{"formula": "zircon-type hafnium(IV) silicate", "case": "silicon antisite on the hafnium site adjacent to the hydrogen interstitial, charge state -1, C1 symmetry", "xc": "RPBE at r²SCAN's lattice", "d(H–Si) at the defect [Å]": 1.400}
{"formula": "diamond cubic Si", "sg": "Fd-3m", "case": "Sn on Si's site next to interstitial H, charge +1, Cs symmetry", "xc": "HSE06 at r²SCAN's lattice", "defect bond length d_H-Si from a single-k-point calculation in the 64-site supercell [Å]": 1.527}